Calculated properties

* MnOsPtGa [R3m]: PET-OMat-S (machine-learned potential) E_form -0.2 eV/atom
* ordered LiCd0.5Zn0.5F3 [R3], under uniaxial strain of +2.4% in the [11-20] direction: DFT-PBEsol average volume per atom 11 Å³ per atom
* InAlO3 [Cc], +3% uniaxial strain along [010]: HSE06@PBE computed smallest direct gap 3.868 eV
* ScGa2N3 [P3m1]: PET-OMat-S (machine-learned potential) average volume per atom 13 Å³ per atom
* Pb2F3Cl [R3m]: SevenNet-0 (machine-learned potential) lowest Γ-point phonon frequency excluding acoustic modes (imaginary reported as negative) 37.43 cm^-1
* monoclinic NiP2: HSEsol computed band gap E_g 1.4 eV; vs experimental value: band gap = 0.5 eV (monoclinic, polycrystal, thermal gap, extrapolated to 0 K, resistivity versus temperature)
* BaAl2HfO6 [P4/mmm]: DFT-r2SCAN CBM effective mass 0.58 m₀
* HfFe5Sn2Ge2 [Cm]: DFT-PBE average volume per atom 16 Å³ per atom